Calculations on Co at the Σ17 (410) symmetric tilt grain boundary about [001] in fcc Cu (substituting for Cu, 1.26 solute atoms per nm²) with PBEsol yield a magnetic moment of the Co impurity of 1.68 Bohr magnetons.